trigonal TiNiTeO₆ in P3̄1c by Boltzmann equation in r²SCAN+U => coherence fraction κ_C/κ_L at 300 K (r2SCAN+U, BTE) 4.51 %, mean relative phonon linewidth at 300 K (BTE, r2SCAN+U) 1.78 %
hematite (ferric oxide), (011̄2) face by r²SCAN+U => surface formation energy 1.32 J m-2 [experiment: Fe2O3 (haematite, R-3c): mean surface energy 1.357 J/m² (surface free energy in vacuo)]
cubic potassium auride oxide in Pm3̄m by r2SCAN => ion-clamped dielectric constant (r²SCAN) 4.32
hexagonal Al₄ZnBa₃ in P6₃mc by r2SCAN => second-largest principal plasma energy ħω_p as a fraction of the largest 1, flat-surface solar absorptance 47 %, light transmittance τ_v of a layer of thickness 10 nm under daylight illumination 23 %, −Re(ε)/Im(ε) at a wavelength of 800 nm 0.00, spectral reflectance at 800 nm 49 %, reflectance contrast between polarisations at 800 nm 3 points
Au4Cd10As in R3m by r2SCAN => net magnetic moment μ 0.00 Bohr magnetons per atom
TiNb4Mo3 in P4/mmm by r2SCAN => net magnetic moment μ 0.00 Bohr magnetons per atom
orthorhombic Ga₆Mg₅ in Cmmm by r2SCAN => ρ 4.14 g/cm³, decomposition energy (negative if stable) 31 meV per atom, cohesive energy 2.46 eV per atom, total DOS at the Fermi energy 0.26 per eV per atom
chalcopyrite BeGeP₂ by Boltzmann equation in r²SCAN+rVV10 => Wigner coherence term as a fraction of the total lattice thermal conductivity at 300 K (r2SCAN, Boltzmann transport) 0.39 %, anisotropy factor κ_lat(max)/κ_lat(min) at T = 300 K from the BTE with the r2SCAN meta-GGA 1.05, worst-direction phonon thermal conductivity k_ph at 300 K (Boltzmann transport, r2SCAN) 65.95 W m⁻¹ K⁻¹, r2SCAN Boltzmann-equation mean phonon linewidth relative to frequency at 300 K 0.21 %, Tr(κ_L)/3 at 300 K from DFT (r2SCAN) and the Boltzmann transport equation 66.97 W m⁻¹ K⁻¹